{"formula": "In₆P₅As", "sg": "Pm", "case": "As(P)× (site 3 of 5), 24-atom supercell, elemental reference states", "xc": "SevenNet-0 (machine-learned potential)", "defect formation energy [eV]": -0.02}
{"formula": "CsNa₂H₂F", "sg": "Immm", "xc": "HSE06 hybrid DFT", "calculated band gap [eV]": 3.77}